We ran r²SCAN on HSE06 geometries on a Sc_Si-C_i pair in 4H-silicon carbide (4H polytype, charge 0, spin 1/2, on the quasi-cubic site of Si, about Cs symmetry, nucleus: C with 4 Si at 1.87 to 1.89 Å, 3.01 Å from the atom with the most spin, mean of 2 alike) and found that its atomic spin population (Voronoi partitioning) is 0.020 electrons. When W on Hf's site next to Zr on Hf's site in monoclinic HfO2 in P21/c (charge 0, spin 1, about C1 symmetry, nucleus: W with 7 O at 2.02 to 2.20 Å, part of the defect and with the most spin) is calculated with HSE06, the atomic spin population (Voronoi partitioning) is 1.516 electrons, the s contribution to the site's PAW-sphere spin magnetisation is 0.071 electrons, the integrated p spin density inside the atomic PAW sphere is 0.006 electrons, the d-orbital spin population in the atom's PAW sphere is 1.441 electrons and the f-projected spin magnetization within the atom's PAW sphere is 0.001 electrons. We ran PBEsol on HSE06 geometries on an Y_Zr-H_i pair in HZO (HfZrO4) in Pc, no. 7 (polar orthorhombic phase, Hf and Zr in alternate (001) planes, charge +1, spin 1/2, about C1 symmetry, nucleus: Y with 8 O at 2.14 to 3.02 Å and 1 H at 2.74 Å, part of the defect, 2.4 Å from the atom with the most spin) (remark: a lower, rearranged state exists) and found that its atomic spin population (Voronoi partitioning) is 0.000 electrons.